With r²SCAN, we obtain for the (1-20) face of Ga3ZnON3 (space group P1) a surface energy of 1.54 J/m².